First-principles data

r2SCAN+D3(BJ) run on Ga2AlP2As [I-4m2], -2.25% biaxial strain in the (001) plane, other dimensions held finished: computed bandgap energy = 1.60 eV
HSE run on NiAs-type BaO [P6_3/mmc, hexagonal], -1% (10-10) biaxial strain finished: computed bandgap energy = 3.75 eV [observed: unstrained BaO (Fm-3m): band gap 4.2 eV (single crystal)]
HSE run on Pb2 Se3 Te1 Zn2 [R3m, rhombohedral], lattice fixed to that of Cd2Zn2Se3Te finished: computed bandgap energy = 1.01 eV
DSH run on As1 Bi1 O6 Sr1 [P312, trigonal], -1.2% (0001) biaxial strain finished: computed bandgap energy = 5.20 eV
MS-B86bl run on Cl6 Ge1 K2 Mg1 [R-3, rhombohedral] finished: computed bandgap energy = 3.60 eV
HLE17 run on Si5 Tl6 [R-3c, rhombohedral] finished: computed bandgap energy = 0.00 eV
r2SCANh run on Cd6 Mg1 O7 [Imm2, orthorhombic] finished: computed bandgap energy = 1.04 eV
DD-r2SCANH run on Br1 Cl3 Cs1 Mg1 Rb1 [I4mm, tetragonal], +3% (001) biaxial strain finished: computed bandgap energy = 7.73 eV
r2SCAN+D3(BJ) run on Hf2SnS3Se3 [P3m1], -1.5% biaxial strain in the (0001) plane finished: computed bandgap energy = 0.35 eV
HSE run on Al4 Cu1 Hg1 [P4/mmm, tetragonal] finished: computed bandgap energy = 0.00 eV
vdW-DF3-opt1 run on As2 Si2 Ta1 V1 [P4mm, tetragonal] finished: computed bandgap energy = 0.00 eV
r2SCAN+rVV10 run on Ge2 O7 Sc1 Y1 [C2, monoclinic] finished: computed bandgap energy = 4.75 eV